## In2Ga2P3As (Pm)
PBEsol results
unit cell dimension a: 4.017 Å
lattice parameter b: 8.073 Å
cell parameter along the c axis: 5.738 Å
mass per unit volume: 4.791 g/cm3
average nearest-neighbor distance: 2.427 Å
average nearest-neighbor distance around As (CN = 4): 2.529 Å